Simulation summary

We ran r²SCAN on Mn$_4$Ru$_2$TlTe$_2$ (P4/nmm) and found that its largest atomic magnetic moment is 3.97 Bohr magnetons, its μ$_{0M}$ is 0.00 T, its spin polarization ratio at the Fermi energy (absolute value) is 0.0 % and its energy of the lowest non-ferromagnetic order relative to the ferromagnetic state is -156 meV per magnetic atom.
We ran r²SCAN on Mn$_5$Ni$_2$GaSn (P3m1) (remark: the magnetic order is undecided) and found that its largest atomic magnetic moment is 3.76 Bohr magnetons, its μ$_{0M}$ is 0.00 T, its spin polarization ratio at the Fermi energy (absolute value) is 0.0 % and its energy of the lowest non-ferromagnetic order relative to the ferromagnetic state is -140 meV per magnetic atom.